The (F_i + Au_Si) complex in silicon-I (charge 0, spin 1, about Cs symmetry, nucleus: Si with 4 Si at 2.34 to 2.36 Å, 3.73 Å from the atom with the most spin, mean of 2 alike) was studied in PBEsol on HSE06 geometries (remark: the ground state is unsure), where its Voronoi spin population of the atom equals 0.040 electrons.